Computed values

r2SCAN run on BaMg2PtAl intermetallic in P4/mmm finished: magnetisation μ_0M = 0.083 T, spin polarization P at the Fermi energy = -4 %
r2SCAN run on rubidium thallium gallium fluoride Rb2TlGa3F12 in R-3m finished: average QTAIM charge of Rb = 0.94 e, average QTAIM charge of Tl = 0.90 e, average QTAIM charge of Ga = 2.20 e, average QTAIM charge of F = -0.78 e
r2SCAN run on Sr3Ga2(SeO3)6 in R-3c finished: in-plane (ab) hole effective mass = 13 m₀, m*_h,∥c = 37 m₀
r2SCAN run on zirconium rhodium zinc boride Zr2Rh5ZnB2 in P4/mbm finished: imaginary part of the dielectric constant due to interband transitions at 0.5 eV = 43, imaginary part of the dielectric constant due to interband transitions at 0.75 eV = 39, imaginary part of the dielectric constant due to interband transitions at 1 eV = 36, imaginary part of the dielectric constant due to interband transitions at 1.25 eV = 36, imaginary part of the dielectric constant due to interband transitions at 1.5 eV = 33, imaginary part of the dielectric constant due to interband transitions at 2 eV = 23